Simulation summary

DFT-PBEsol run on Li2NiIn (F-43m), (110) surface, 4.3 Å film finished: work function φ = 3.6 eV
vdW-DF3-opt1 run on Si6GeSn5 (Cm) finished: DOS near E_F (about ±0.4 eV) = 0.119 states/eV per atom
hybrid DFT (HSE06) run on BaAu11Zn (C2/m), In dopant on an Au site (next to 8 Au and 2 Zn), 9.09% In finished: DOS near E_F (about ±0.4 eV) = 0.215 states/eV per atom
DFT (LDA) run on TaMo2Si4 (Amm2) finished: DOS near E_F (about ±0.4 eV) = 0.293 states/eV per atom
DFT-PBEsol run on CrRuIrGa (110) surface (F-43m), 4.2 Å film (remark: not the ground state) finished: ⟨d_NN⟩ = 2.375 angstrom, slab thickness between the outermost nuclei = 2.841 angstrom, minimum distance between any two atoms = 2.226 angstrom
hybrid DFT (HSE06) run on Ge4SSe3, B dopant on a Ge site (site 3 of 4) in a sheet, 1 in 16 finished: largest atomic spin magnetic moment = 0.156 μB
DFT-PBEsol run on RbNa2TaSe4 (100) surface (I-42m), 3.8 Å film finished: E_vac − E_VBM = 5.5 eV
hybrid DFT (HSE06) run on Cd2Hg2SSe3 (Pm) finished: computed largest energy gap near the Fermi level = 0.643 eV, computed energy gap between occupied and unoccupied states = 0.643 eV
HISS run on ZrTi2Al5 (I4/mmm), Sn dopant on an Al site (next to 8 Al and 4 Zr), 1 in 25 finished: DOS near E_F (about ±0.4 eV) = 0.337 states/eV per atom
DFT-PBEsol run on YInBi2 (P4/mmm) finished: min. optical phonon freq. at Γ (imag. as negative) = 52.22 cm-1
hybrid DFT (HSE06) run on Ta2CN (11-20) surface (P-6m2), 7.4 Å film finished: work function φ = 4.5 eV
rMS-RPBEl run on TaSn2S3Se3 (P3m1), neutral S on the Se site (site 1 of 3), 36-atom cell, from the pure elements (remark: doubtful: it includes the strain energy of another functional's geometry) finished: E_form = -0.2 eV
DFT (r2SCAN) run on AgAu2InSb2 (P-4m2), Pb substituting for Ag, 1 in 4 finished: cell parameter a = 4.692 angstrom, c lattice constant = 6.668 angstrom, average distance from the dopant site to its 4 nearest neighbors = 2.966 angstrom, change in average atomic volume = 2.636 %
hybrid DFT (HSE06) run on Ru5Co7 (P-6m2) (remark: doubtful: the cell isn't fully relaxed) finished: DOS near E_F (about ±0.4 eV) = 0.486 states/eV per atom, spin polarization near the Fermi level = -24.37 %, largest atomic spin magnetic moment = 2.267 μB
PET-OMat-S (machine-learned potential) run on Ga2Al3N5 (I-4m2), Pb substituting for Al (site 1 of 2), 1 in 15 finished: substitutional energy = 5.7 eV
hybrid DFT (HSE06) run on BaRh2In (10-10) surface (P6_3/mmc), 12.0 Å film finished: work function φ = 2.9 eV